Ge1 Sc4 Se3 [Cmmm, no. 65] was studied in r²SCAN, where its real permittivity ε′ at 633 nm equals 6.1 and its absorptive part ε2 of the complex permittivity for 633 nm light equals 8.1.
Within r²SCAN, La2 Pt3 Sn1 [P6_3/mmc, no. 194] is found to have a real permittivity ε′ at 633 nm of 3.7 and an absorptive part ε2 of the complex permittivity for 633 nm light of 21.
Within r²SCAN, Co2 Ti3 Zn1 [P4/mmm, no. 123] is found to have a real permittivity ε′ at 633 nm of 7.6 and an absorptive part ε2 of the complex permittivity for 633 nm light of 19.
Au1 Ba2 Ga1 [P2_1/m, no. 11] was studied in r²SCAN, where its real permittivity ε′ at 633 nm equals -1.9 and its absorptive part ε2 of the complex permittivity for 633 nm light equals 13.
Within r²SCAN, Ba1 Ga2 Mg1 Si1 [Imm2, no. 44] is found to have a real permittivity ε′ at 633 nm of 7.2 and an absorptive part ε2 of the complex permittivity for 633 nm light of 22.
Within r²SCAN, TaMo5 [C2/m] is found to have a real permittivity ε′ at 633 nm of -0.60 and an absorptive part ε2 of the complex permittivity for 633 nm light of 29.
Within r²SCAN, Sc3IrGa2Al3 [P-62m] is found to have a real permittivity ε′ at 633 nm of 9.3 and an absorptive part ε2 of the complex permittivity for 633 nm light of 25.
Within r²SCAN, IrPtIn2 [P4/mmm] is found to have a real permittivity ε′ at 633 nm of 0.60 and an absorptive part ε2 of the complex permittivity for 633 nm light of 13.